First-principles data

ωB97X-D3(BJ) gives gaseous SeH(hmds) (name: (bis(trimethylsilyl)amido)hydridoselenium) a Se–H distance (center to ligand) of 1.475 angstrom, an interatomic distance d(Se-N) of 1.849 angstrom and an angle subtended at Se by H and N of 98 °.